At the LDA level, wurtzite AlN with Hf on 6.25% of the cation sites and compensating vacancies on 2.08% of the cation sites ((0001) film at +1% biaxial strain, one quasi-random Al44Hf3N48 cell, single domain) (remark: not checked against measurements) shows a piezoelectric stress coefficient e33 of 2.15 C/m², a piezoelectric stress coefficient e31 of -0.59 C/m², a piezoelectric stress coefficient e15 of -0.29 C/m² and a thin-film piezoelectric stress constant e31,f (clamped) of -1.46 C/m².

According to r²SCAN+rVV10, Mg+Hf co-substituted rocksalt GaN (cation-site fractions: 4.17% Mg, 4.17% Hf) (zero stress, one Ga44Mg2Hf2N48 special quasirandom structure (SQS)) has an average effective coordination number of N of 5.9 and a mean bond distance of N to its bonded neighbours of 2.114 angstrom.

At the rev-vdW-DF2//r²SCAN+rVV10 level, the reaction HfCp(NMe2)3 → Hf(C5H5)(NMe2)2* + NMe2* (HfCp(NMe2)3 = (cyclopentadienyl)tris(dimethylamido)hafnium) at a full inhibitor layer of hexanethiol (bound by HexSH → C6H13S* + ½ H2; 5.7 per nm²) on Ru(0001) (clean surface) (1.57 nm² supercell) (remark: not checked against measurements; a structure isn't fully relaxed; a surface atom is drawn up, over an unknown barrier; from a constrained structure, not a true saddle; the inhibitors move aside, over an unknown barrier) shows an E_TS − E(separated reactants) of 6.76 eV, an activation barrier relative to the adsorbed state of 7.17 eV and an inhibitor-induced shift in transition-state energy (inhibited minus uninhibited surface, each at its best site) of 8.54 eV.

According to ωB97M-V//ωB97X-D3(BJ), gaseous RuCl3⁺ (triplet, cation of: ruthenium trichloride) (remark: the singlet is spin-contaminated, so the true gap is probably about twice this) has a ΔE_elec(singlet − triplet) of 0.35 eV.

At the rev-vdW-DF2 level, solid Hf(C16H36N4P2)(Me)2 (C16H36N4P2 has SMILES CC(C)(C)[N-]P1N(C(C)(C)C)P([N-]C(C)(C)C)N1C(C)(C)C) (molecular crystal, space group P212121, 4 formula units per primitive cell, an ordered model of a disordered crystal) (remark: this method missed its lab check on differences between like compounds; this functional's sublimation energies depend on the pseudopotentials) shows a ΔE_sub (static, no vibrations) of 129.9 kJ/mol, an estimated sublimation enthalpy ΔH_sub at 298 K (static ΔE_sub − 2RT) of 125.0 kJ/mol, an energy required to separate the crystal into isolated molecules frozen at their crystal geometry of 132.5 kJ/mol and a monomer relaxation energy E(optimized) − E(crystal geometry) of -2.6 kJ/mol.

At the optB88-vdW//rev-vdW-DF2 level, atomic B coadsorbed with 14.6 preadsorbed F atoms per nm² on Ir(211) (surface cell area 1.09 nm²) (remark: the same calculation in rev-vdW-DF2 missed its lab check on clean surfaces; the layer rearranges into a higher form than its reference, and a lower one may exist; an adsorbed state may be short-lived; the layer has a lower arrangement that the search missed) shows a reaction energy of formation from gaseous BH3 and gaseous H2 of 0.07 eV and a ΔE_ads relative to the clean surface (positive = weaker adsorption) of 2.05 eV.

At the ωB97M-V//ωB97X-D3(BJ) level, gaseous SiF2Cl (name: chlorodifluorosilyl radical) (remark: not checked against measurements) shows an IE_v of 9.87 eV, an electron affinity at the fixed neutral geometry of 1.82 eV and a VDE of the anion of 3.55 eV.

At the scalar-relativistic ωB97M-V level, an isolated pair of neutral P and Xe atoms (lowest electronic state found, head-on collision, by centre-of-mass energy) (remark: not checked against measurements) shows a minimum internuclear distance at a collision energy of 1 eV of 2.692 angstrom, a minimum internuclear distance at a collision energy of 3 eV of 2.080 angstrom, a minimum internuclear distance at a collision energy of 10 eV of 1.740 angstrom, a minimum internuclear distance at a collision energy of 30 eV of 1.454 angstrom, a minimum internuclear distance at a collision energy of 100 eV of 1.127 angstrom and a minimum internuclear distance at a collision energy of 300 eV of 0.831 angstrom.

According to rev-vdW-DF2, the decomposition of surface-bound CH3C(CH2)O to surface-bound CH3C(CH)O and hydrogen adatom on Cu(111) (remark: not checked against measurements) has an energy change of the surface reaction, each species adsorbed on its own of 0.39 eV.

According to r²SCAN with HSE06 band edges, the Fe_Si defect in beta-silicon nitride (remark: less sure for a partly filled d or f shell; the host's gap may be too narrow; this method missed its lab check) has a charge-state transition level (1+/0) referenced to the VBM of 0.50 eV, a charge-state transition level (1+/0) under the CBM of 5.27 eV, a charge-state transition level (0/1-) referenced to the VBM of 1.23 eV, a charge-state transition level (0/1-) under the CBM of 4.54 eV, a charge-state transition level (1-/2-) referenced to the VBM of 4.04 eV and a charge-state transition level (1-/2-) under the CBM of 1.72 eV.

According to optB88-vdW//r²SCAN+rVV10, bis(tert-butylimido)bis(dimethylamido)molybdenum adsorbed on a full inhibitor layer of butanethiol (bound by BuSH → C4H9S* + ½ H2; 5.6 per nm²), less one molecule per cell, on bare TiN(100) slab (1.78 nm² supercell) (remark: not checked against measurements; its electronic state is in doubt; the reference layer relaxed to a lower form) has a non-dissociative adsorption energy (negative if bound) of -0.99 eV.

At the r2SCAN level, Co on the Si site at the (112)[1-10] symmetric tilt grain boundary in C11b MoSi2 (one segregated atom for every 0.82 nm² of boundary) (remark: not checked against measurements; the solute relaxes over 1 Å off that site) shows a minimum segregation energy over all sites, relative to a substitutional site in bulk MoSi2 (negative if bound) of -1.10 eV.

At the scalar-relativistic CCSD(T) level, a pair of neutral S and Sb atoms in vacuum (lowest-lying state found, central collision (b = 0), energy in the centre-of-mass frame) (remark: not checked against measurements) shows a minimum internuclear distance at a collision energy of 1000 eV of 0.577 angstrom.

At the r²SCAN+rVV10 level, Ruddlesden-Popper Sr2TiO4 with 2 Al for Ti and 1 O vacancy in 4 formula units (lowest arrangement found, stress-free, space group Cmmm) (remark: not checked against measurements) shows a maximum atomic displacement of O relative to its ideal position of 0.26 angstrom.

According to optB86b-vdW on r²SCAN geometries, the Si_Ta defect in tantalum (Ta) in Im-3m, No. 229 (remark: not checked against measurements) has an impurity formation energy of Si with μ_Si = E_bulk(Si) of -0.38 eV.

According to DD-RSH-CAM, the C_i defect in anatase titanium dioxide in I41/amd, No. 141 (remark: a lower state may be missing; not converged with the cell's size; this method missed its lab check) has a charge-state transition level (4+/3+) referenced to the VBM of 3.80 eV and a charge-state transition level (4+/3+) under the CBM of 0.86 eV.

At the r2SCAN level, an In atom (bonded to 6 O; 3.49 Å from the defect) at interstitial H (charge -1; as H on metal; nearest metals In at 1.9 Å, In at 2.0 Å, In at 3.2 Å, In at 3.4 Å and In at 3.5 Å) in a-InGaO (In:Ga = 3:1) (remark: such values missed their lab check, which had only other elements; a learned potential made the glass; usually not the lowest form at this charge) shows a QCC C_Q for In-115 of 142 MHz and a η_Q of 0.77.

According to HISS, the N_O defect in a-In-Ga-Zn-O with a cation ratio of In:Ga:Zn = 1:1:2 (3-fold O site, pre-defect distances 1.92/1.95 Å to Zn and 2.11 Å to In) (remark: a learned potential made the glass; not checked against measurements, and a related check on crystals missed; a single hole may be bound too weakly; one site in one model; includes a lasting rearrangement of the glass) has a U_eff of -0.28 eV.

According to r²SCAN+rVV10, the reaction O-[C3H9Si]* + MoO2Cl2 → O-MoOCl2(O[C3H9Si])* at a full inhibitor layer of (dimethylamino)trimethylsilane (bound by SiMe3(NMe2) + H* → SiC3H9* + C2H7N; 3.9 per nm²), less one molecule per cell, on a-Ta2O5 with an OH site density of 4.7 sites/nm² (1.27 nm² supercell) (remark: one patch of a glass that a learned potential made; the slab has a lower form) has a transition-state Si-O distance of the reacting pairs, shorter of the two of 1.98 angstrom, a larger reactive Si-O separation at the transition state of 2.11 angstrom and a reacting Mo–O bond distance at the saddle point of 2.16 angstrom.

At the r²SCAN+rVV10 on rescaled rev-vdW-DF2 geometries level, the C54-TiSi2(111) slab with one S atom substituted at the Ti site 1.0 Å below its Si-terminated surface (lattice parameters a < b < c, S moves off the lattice site on relaxation) (remark: the same calculation in rev-vdW-DF2 missed its lab check on pure metals; the clean surface is partly reconstructed; metastable, as the impurity lies lower away from the site) shows a substitution energy of S for Ti (S referenced to gas-phase H2S minus H2, Ti to solid Ti) of 1.48 eV and an energy of segregation from the corresponding site 4.7 Å deep to this site (negative if favorable) of -2.69 eV.

At the PBEsol (partly with r²SCAN force constants) + T-matrix and Boltzmann transport level, Zr on In's site in ZnInGaO4 in R3m (ordered model, charge +1, no free-carrier scattering, averaged over directions) (remark: the same calculation in r2SCAN missed its lab check on dopants that give free carriers; the defect's scattering is probably a little low; the change in the bonds probably reaches beyond the atoms calculated; the real, disordered material conducts heat much less well) shows a κ_L at 300 K with 1 × 10¹⁷ defects/cm³ of 23.2 W/m·K, a κ_lat(300 K) at a defect concentration of 1×10¹⁸ cm⁻³ of 23.2 W/m·K, a κ_L at 300 K with 1 × 10¹⁹ defects/cm³ of 23.1 W/m·K, a lattice thermal conductivity at 300 K for a defect concentration of 1 × 10²⁰ cm⁻³ of 22.1 W/m·K and a phonon heat conductivity for 1 × 10²¹ defects per cubic centimeter at 300 K of 17.7 W/m·K.

According to HSE06 (partly with r²SCAN force constants) + T-matrix and Boltzmann transport, Cd on Ga's site in zinc-blende GaAs in F-43m (charge -1, no free-carrier scattering, 1e20 defects/cm³, 300 K, relaxation-time approximation) (remark: the same calculation in r2SCAN missed its lab check on dopants that give free carriers; the defect's scattering is probably a little low) has a frequency below which phonons contribute 50% of κ_L of 1.5 THz and a MFP at the 50% point of the phonon thermal conductivity accumulation function of 150 nm.

At the transition-state theory on ωB97M(2)//PBE0-D3(BJ) level, the gas-phase reaction BH2(NiPr2) → BH2(NHiPr) + propene (remark: not checked against measurements) shows a log10 of the high-pressure-limit unimolecular rate constant k∞ in s⁻¹ at 200 °C of -24.6, a log10 of the high-pressure-limit unimolecular rate constant k∞ in s⁻¹ at 300 °C of -17.7 and a log10 of the high-pressure-limit unimolecular rate constant k∞ in s⁻¹ at 400 °C of -12.9.

According to optB88-vdW//r²SCAN+rVV10, the reaction O-H* + MoOF4 → O-MoOF3* + HF at a full inhibitor layer of (dimethylamino)trimethylsilane (bound by SiMe3(NMe2) + H* → SiC3H9* + C2H7N; 2.8 per nm²), less one molecule per cell, on a-SiO2 with an OH site density of 4.1 sites/nm² (1.45 nm² supercell) (remark: not checked against measurements; one patch of a glass that a learned potential made; the slab has a lower form) has an E_TS − E(separated reactants) of 0.16 eV, an activation barrier relative to the adsorbed state of 0.98 eV, an inhibitor-induced shift in transition-state energy (inhibited minus uninhibited surface, each at its best site) of 0.70 eV, a reaction energy before product desorption, relative to the separated reactants of -0.57 eV and a reaction energy including product desorption, relative to the separated reactants of 0.09 eV.